When SrPd₅Se in P4/mmm is calculated with r2SCAN, the formation energy is -0.34 eV/atom.
When dysprosium orthotantalate in C2/c is calculated with r2SCAN, the formation energy is -3.58 eV/atom.
When a (001)-oriented surface of Gd₇TmGa₈O₂₄ in Cm is calculated with r2SCAN, the surface energy is 1.43 J/m2.
We ran r2SCAN+rVV10 on Ta₂V₃Ru in P3̄m1 and found that its bulk modulus is 222 GPa.